DFT results

Formula & Symmetry & Case & Functional & Remark & Result \\
\hline
KYP4O12 & P21 & - & DFT-r2SCAN & - & NLO coefficient d_powder 0.20 pm/V; largest nonlinear optical coefficient d with fundamental and second harmonic polarised in the same direction 0.30 pm/V; Miller δ 0.051 pm/V \\
Ag₂TiTeO₆ & R3, rhombohedral & - & DFT-r2SCAN & signs depend on the cell's orientation & SHG tensor component d33 -6.72 pm/V; SHG tensor component d31 -4.16 pm/V; SHG tensor component d11 -2.70 pm/V; SHG tensor component d22 2.09 pm/V \\
Ba₂InSbS₅ & Cmc2₁, orthorhombic & - & r²SCAN and r²SCAN+rVV10 & - & maximum clamped-ion Pockels coefficient 0.81 pm/V \\
Pb4(CO3)Cl6·H2O & P21/m & - & r²SCAN+rVV10 & - & d_NN(H–O) 0.98 Å; d_NN(C–O) 1.28 Å; d_NN(Pb–O) 2.49 Å; d_NN(H–Cl) 2.69 Å; d_NN(Pb–Cl) 2.84 Å \\
EuDy₂S₄ & Pnma, orthorhombic & - & DFT-r2SCAN & - & average self-force constant of Eu 64 N/m; average self-force constant of Dy 137 N/m; average self-force constant of S 105 N/m \\
NaLiY2F8 & Cmcm & - & DFT-HSE06 & - & ε_∞ 2.14; optical refractive index 1.46; refractive index anisotropy (Δn) 0.003; sub-bandgap reflectance 0.035; electronic polarisability 9.97 Å³ per formula unit \\
YRhF₆ & R3̄, rhombohedral & temperature: 300 K & DFT-r2SCAN & - & cutoff frequency for 50% of the phonon heat transport 42 1/cm; cutoff frequency for 90% of the phonon heat transport 161 1/cm \\
La₃CdAlS₇ & P6₃, hexagonal & - & DFT-r2SCAN & - & cell volume per atom 23.6 Å3/atom \\